DFT results

L10 FePt (P4/mmm), +1.5% biaxial strain parallel to (001)
functional: optB88-vdW
remark: without LO-TO splitting
ω_max(Γ): 213 1/cm